Formula & Space group & System & Method & Remark & Result \\
\hline
Cd₈Zn₂S₂Te₅Se₃ & C2 & - & GGA-PBEsol & - & V/N 29.1 Å³/atom \\
MgZn₃Se₃Te (112̄0) & P3m1 & 10.3 Å film & HSE & - & average nearest-neighbour interatomic distance 2.468 angstrom; z_max − z_min of the slab's atomic positions 9.028 angstrom; shortest interatomic distance d_min 2.374 angstrom \\
In₃AlP₂As₂ & C2 & neutral Cu interstitial defect, 32-atom cell, from the pure elements & r²SCAN+D4 & doubtful & formation enthalpy 1.91 eV \\
Ba₂NbMoO₆ & Fm3̄m & - & r²SCAN+rVV10 & - & density of electronic states g(E) within roughly 0.4 eV on either side of the Fermi level 0.167 states/eV per atom; spin polarization near the Fermi level 41.15 %; highest spin magnetic moment among all atomic sites 1.681 μ_B \\